First-principles data

According to harmonic transition-state theory on rev-vdW-DF2, cyclo[C(C)CCHCHCH]* → CCHCHCHCC* on Ru(0001) (remark: this method missed its lab check on barriers) has a lg(k_fwd/s⁻¹) at 200 °C of 5.7, a lg(k_fwd/s⁻¹) at 300 °C of 7.2, a lg(k_fwd/s⁻¹) at 400 °C of 8.3 and a lg(k_rev/s⁻¹) at 300 °C of 3.0.